Computed values

m-ZrO$_{2}$, point defect $\mathrm{Be_{Zr}}$, charge -1, spin 1/2, about C1 symmetry, nucleus: Zr with 7 O at 2.05 to 2.21 Å, 2.2 Å from the atom with the most spin by PBEsol on HSE06 geometries (remark: this charge is never the stable one) => quadrupolar coupling constant of ⁹¹Zr -30.0 MHz, net spin within the atom's Voronoi cell -0.011 electrons